{"formula": "MgRuAs", "sg": "P-62m", "case": "(10-10) slab, 5.8 Å thick", "xc": "rMS-RPBEl", "remark": "doubtful: it includes the strain energy of another functional's geometry", "surface formation energy [J/m2]": 1.43}
{"formula": "Ba3SiO", "sg": "Pnma", "case": "(001) slab, 3.7 Å thick", "xc": "HSE06", "surface formation energy [J/m2]": 0.50}
{"formula": "TiW8", "sg": "I4/mmm", "case": "(110) surface, 6.7 Å film", "xc": "r2SCAN", "surface formation energy [J/m2]": 3.56}
{"formula": "In4N3P", "sg": "Pm", "case": "neutral native P interstitial, supercell size: 32 atoms", "xc": "HSE06", "computed occupied-unoccupied gap [eV]": 0.595, "net magnetic moment of the simulation cell (spin only) [μB]": 1, "largest local magnetic moment (spin contribution) [μB]": 0.223}